Simulation summary

* β-Mn2GeO4: r²SCAN+U n(Mn 3d) per atom summed over filled states 5.2, band center ε_3d − E_VBM of occupied Mn states -3.08 eV, n(Ge 4s) per atom summed over filled states 0.6, band center ε_4s − E_VBM of occupied Ge states -9.41 eV, n(Ge 4p) per atom summed over filled states 1.0, band center ε_4p − E_VBM of occupied Ge states -6.35 eV
* TlAgGeBr4 in P21/m: r²SCAN+rVV10 band center ε_4s − E_VBM of occupied Ge states -6.21 eV, n(Ge 4p) per atom summed over filled states 1.8, n(Br 4p) per atom summed over filled states 5.3, band center ε_4p − E_VBM of occupied Br states -2.19 eV
* Rb2GaPuBr6 in P21/c: r²SCAN+U V_zz(Rb) -1.30 ×10²¹ V/m², asymmetry parameter η of the Rb EFG tensor 0.29, Rb quadrupolar coupling magnitude 4.20 MHz, highest-frequency Rb NQR line 2.13 MHz, V_zz(Ga) 0.48 ×10²¹ V/m², asymmetry parameter η of the Ga EFG tensor 0.90
* Cu2InGaSe4 in I-42m: r²SCAN K_0 66 GPa
* LiAg2CuCl6 in P1: r²SCAN+U largest spin magnetic moment in an atom-centered sphere 0.56 μ_B
* CaSc2Pd2 in P4/mbm: r²SCAN optical absorption per unit volume of a small spherical particle in water between 400 and 700 nm 26 μm²/μm³, optical absorption per unit volume of a small spherical particle in water between 700 and 1350 nm 7.4 μm²/μm³
* Hf4ZnInC2 in P-6m2: r²SCAN average Bader charge of Hf 1.63 e, average Bader charge of Zn -1.04 e, average Bader charge of In -0.93 e, average Bader charge of C -2.28 e
* Ta2Fe3Ir in P63/mmc: r²SCAN Ta 5d PDOS at E_F (states/eV/Ta atom) 1.07, Fe 3d PDOS at E_F (states/eV/Fe atom) 0.59, Ir 5d PDOS at E_F (states/eV/Ir atom) 0.49